First-principles data

compound & space group & system & functional & remark & result \\
\hline
GeSiS$_{4}$ & I-4 & - & TASK & - & hole mass (harmonic mean over directions) 1.307 m_e \\
La$_{2}$SnSe$_{4}$ & C2/m & - & DFT (r2SCAN) & doubtful & mean electron effective mass 0.57 electron masses \\
Be$_{3}$Zn$_{3}$Se$_{5}$Te & P3m1 & - & B3PW91 & - & computed band gap 2.19 eV \\
AgLiZnTe$_{2}$ & P3m1 & with the lattice vectors of NaLiZnTe$_{2}$ & hybrid DFT (HSE06) & - & computed band gap 1.34 eV \\